formula  symmetry  system  method  result
Sc6GeS3  P21/m  (30-1) surface  r2SCAN  γ_surf 1.01 J m-2
InCrO3  R-3  -  r2SCAN  mean atomic volume 11.2 Å³ per atom